First-principles data

wurtzite GaN (space group P63mc), Ge on Ga's site next to Mg on Ga's site, charge 0, atom: Mg with 4 N at 2.02 to 2.07 Å, part of the defect | DFT (r2SCAN) | Bader charge of Mg (ground state): 1.62 e
NbSi2 (space group P6222), Mg migration by the vacancy mechanism, on Si's site, paired with a vacancy of Si | DFT (r2SCAN) | Bader charge of Mg (at the transition state): 1.55 e | magnetic moment of Mg (at the transition state): 0 μB | relaxation volume (at the transition state): 6.7 Å³ | shortest Mg-Si distance (at the transition state): 2.58 Å | shortest Mg-Nb distance (at the transition state): 2.72 Å